Crystal & Case & Theory & Remark & Result \\
\hline
the gas-phase reaction Zn(C2H5)2 → ZnH(C2H5) + C2H4 & - & r2SCAN-D4//PBE0-D3(BJ) & the same calculation in ωB97M-V missed its lab check on main-group barriers & enthalpy of activation at 298 K for a single step 169.1 kJ mol⁻¹ \\
protolytic elimination of HCl from MoH2(O)Cl2 + H2 to form MoH3(O)Cl in the gas phase & - & CCSD(T)//ωB97X-D3(BJ) (ωB97X-V for some structures) & the same calculation in ωB97M-V missed its lab check on activation energies; its basis overbinds saddles with such heavy atoms, so the barrier is probably too low & enthalpy barrier at 298 K with respect to the free reactants on the singlet potential energy surface 125.8 kJ mol⁻¹ \\
protolytic elimination of HI from Ti(OH)I3 + H2O to form Ti(OH)2I2 in the gas phase & - & PW6B95-D3(BJ)//ωB97X-D3(BJ) & the same calculation in ωB97M-V missed its lab check on activation energies; a structure keeps a stray imaginary mode & enthalpy barrier at 298 K with respect to the free reactants on the singlet potential energy surface 35.3 kJ mol⁻¹ \\
vapor-phase ligand metathesis of SiHCl(CH3)2 with SiH4 giving SiH2ClCH3 and SiH3CH3 & - & ωB97M-V//ωB97X-D3(BJ) & not checked against measurements & enthalpy barrier at 298 K with respect to the free reactants on the singlet potential energy surface 271.7 kJ mol⁻¹ \\
the gas-phase oxidative addition MoHCp(CO)2 + H2O → MoH2Cp(OH)(CO)2 & - & PBE0-D3(BJ)//ωB97X-D3(BJ) & the same calculation in ωB97M-V missed its lab check on activation energies & enthalpy barrier at 298 K with respect to the free reactants on the singlet potential energy surface 26.9 kJ mol⁻¹ \\
protolytic elimination of CH3OH from Si(OCH3)4 + HCOOH to form Si(OCH3)3(OCHO) in the gas phase & - & ωB97M-V//ωB97X-D3(BJ) & this method missed its lab check on activation energies & enthalpy barrier at 298 K with respect to the free reactants on the singlet potential energy surface 29.5 kJ mol⁻¹ \\
protolytic elimination of H2 from SiH3N(CH3)2 + PH3 to form CH3N(CH3)SiH2PH2 in the gas phase & - & PW6B95-D3(BJ)//ωB97X-D3(BJ) & the same calculation in ωB97M-V missed its lab check on activation energies & enthalpy barrier at 298 K with respect to the free reactants on the singlet potential energy surface 198.7 kJ mol⁻¹ \\
the gas-phase oxidative addition RuCl4 + HI → RuHCl4I & - & ωB97M-V//ωB97X-D3(BJ) & this method missed its lab check on activation energies; a ground state's spin is unsure; spin-contaminated; a far lower saddle may exist & TS enthalpy relative to isolated reactants (triplet surface, T = 298 K) 141.2 kJ mol⁻¹ \\
vapor-phase ligand metathesis of MoH3Cl with SiH4 giving MoH4 and SiH3Cl & - & r2SCAN-D4//ωB97X-D3(BJ) & not checked against measurements; the saddle lies below the separated products & TS enthalpy relative to isolated reactants (triplet surface, T = 298 K) 63.4 kJ mol⁻¹ \\
gas-phase oxidative addition Mo(EtCp)2 + HCl → MoH(EtCp)2Cl & - & PW6B95-D3(BJ)//ωB97X-D3(BJ) & the same calculation in ωB97M-V missed its lab check on activation energies & TS enthalpy relative to isolated reactants (triplet surface, T = 298 K) -5.7 kJ mol⁻¹ \\
protolytic elimination of HBr from BBr2NH2 + NH3 to form BBr(NH2)2 in the gas phase & - & r2SCAN-D4//ωB97X-D3(BJ) & the same calculation in ωB97M-V missed its lab check on activation energies & enthalpy barrier at 298 K with respect to the free reactants on the singlet potential energy surface 3.5 kJ mol⁻¹ \\
the gas-phase oxygen transfer Mo(EtCp)2 + N2O → MoO(EtCp)2 + N2 & - & r2SCAN-D4//ωB97X-D3(BJ) & the same calculation in ωB97M-V missed its lab check on activation energies; a far lower saddle may exist & enthalpy barrier at 298 K with respect to the free reactants on the singlet potential energy surface -110.9 kJ mol⁻¹ \\
the gas-phase oxidative addition Ir(EtCp)(CO) + HCl → IrH(EtCp)Cl(CO) & - & PW6B95-D3(BJ)//ωB97X-D3(BJ) & the same calculation in ωB97M-V missed its lab check on activation energies; strong spin-orbit coupling is left out & TS enthalpy relative to isolated reactants (triplet surface, T = 298 K) 5.7 kJ mol⁻¹ \\
gas-phase protolysis MoH2(EtCp)2 + HCl → MoH2(EtCp)Cl + EtCpH & EtCpH: 1-ethylcyclopentadiene & r2SCAN-D4//ωB97X-D3(BJ) & the same calculation in ωB97M-V missed its lab check on activation energies; the saddle lies below the separated products & enthalpy barrier at 298 K with respect to the free reactants on the singlet potential energy surface 83.3 kJ mol⁻¹ \\
gas-phase abstraction Pt(MeCp)(CH3)3 + CF3 → Pt(cyclo[C(CH2)CHCHCHCH])(CH3)3 + CHF3 & - & r2SCAN-D4//ωB97X-D3(BJ) & the same calculation in ωB97M-V missed its lab check on activation energies & activation enthalpy at 298 K relative to the separated reactants on the doublet surface 8.4 kJ mol⁻¹ \\
protolytic elimination of HF from WOF4 + H2O2 to form WO(OOH)F3 in the gas phase & - & r2SCAN-D4//ωB97X-D3(BJ) & the same calculation in ωB97M-V missed its lab check on activation energies & enthalpy barrier at 298 K with respect to the free reactants on the singlet potential energy surface 15.8 kJ mol⁻¹ \\
the gas-phase silylation NbBr5 + Si2Cl6 → Nb(SiCl3)Br4 + SiBrCl3 & - & PBE0-D3(BJ)//ωB97X-D3(BJ) & not checked against measurements & enthalpy barrier at 298 K with respect to the free reactants on the singlet potential energy surface 161.7 kJ mol⁻¹ \\
the gas-phase protolysis Cu(dmap)2 + CH3OH → Cu(CH3O)(dmap) + Hdmap & Hdmap: 1-dimethylamino-2-propanol, dmap: 1-dimethylamino-2-propoxide & r2SCAN-D4//ωB97X-D3(BJ) & the same calculation in ωB97M-V missed its lab check on activation energies; the saddle lies below the separated products & activation enthalpy at 298 K relative to the separated reactants on the doublet surface -11.0 kJ mol⁻¹ \\
the gas-phase protolysis TaH3Cp2 + N2H4 → TaH3(NH2NH)Cp + CpH & - & ωB97M-V//ωB97X-D3(BJ) & this method missed its lab check on activation energies & enthalpy barrier at 298 K with respect to the free reactants on the singlet potential energy surface 136.5 kJ mol⁻¹ \\
gas-phase reaction MoCp2 + SiF(OH)(OSiH3)2 → MoH(OSiF(OSiH3)2)Cp2 & second reactant: a molecular model of a silanol beside a fluoride; surface modeled: silica & PBE0-D3(BJ)//ωB97X-D3(BJ) & not checked against measurements & TS enthalpy relative to isolated reactants (triplet surface, T = 298 K) 60.8 kJ mol⁻¹ \\
the gas-phase oxidative addition Ru(C6H6) + HF → RuH(C6H6)F & - & PBE0-D3(BJ)//ωB97X-D3(BJ) (ωB97X-V for some structures) & the same calculation in ωB97M-V missed its lab check on activation energies & TS enthalpy relative to isolated reactants (triplet surface, T = 298 K) 28.7 kJ mol⁻¹ \\
gas-phase oxidative addition Pt(acac)2 + CH3CH2I → Pt(C2H5)(acac)2I & acac: acetylacetonate & PW6B95-D3(BJ)//ωB97X-D3(BJ) & the same calculation in ωB97M-V missed its lab check on activation energies; backside and radical paths weren't searched & enthalpy barrier at 298 K with respect to the free reactants on the singlet potential energy surface 166.2 kJ mol⁻¹ \\
gas-phase abstraction Pt(CH3)2(cod) + Br → Pt(cyclo[CH2CH2CHCHCH2CHCHCH])(CH3)2 + HBr & cod: 1,5-cyclooctadiene & ωB97M-V//ωB97X-D3(BJ) & this method missed its lab check on activation energies; the saddle lies below the separated products & activation enthalpy at 298 K relative to the separated reactants on the doublet surface 7.4 kJ mol⁻¹ \\
gas-phase reaction of (η5-C5H5)Rh(CO)2 with HBr to form RhBr(CO)2 and C5H6 & - & PW6B95-D3(BJ)//ωB97X-D3(BJ) & the same calculation in ωB97M-V missed its lab check on activation energies; a lower saddle may exist & enthalpy barrier at 298 K with respect to the free reactants on the singlet potential energy surface 89.9 kJ mol⁻¹ \\